DFT results

[OFR2] CuNiMn2 (space group I4/mmm): volume per atom = 12 A^3/atom
[r2SCAN+rVV10] Y2GeTe4 (space group Imma): crystallographic density Dx = 5.62 g/cm³, energy relative to competing phases = 79 meV/atom, cohesive energy of the solid = 4.40 eV per atom
[r2SCAN+U] TiPdO2 (space group Pm): formation energy = -2.4 eV per atom
[r2SCAN+U] Al2VBO6 (space group Pnma): G-modulus = 137 GPa, Young's modulus E = 341 GPa
[r2SCAN+rVV10] Hg2Te (space group P3m1): magnetization M = 0.0 μB/atom
[DFT-r2SCAN] Ga2MoSi (space group Cmcm): crystallographic density Dx = 6.77 g/cm³, cohesive energy of the solid = 4.11 eV per atom, electronic DOS g(EF) = 0.36 per eV per atom
[r2SCAN+U] MnFeF5 (space group C2/c), (10-1) surface: E_surf = 0.5 J m-2
[r2SCAN+U] Mn2CoMg2LiO8 (space group P43212): crystallographic density Dx = 4.26 g/cm³, energy relative to competing phases = 31 meV/atom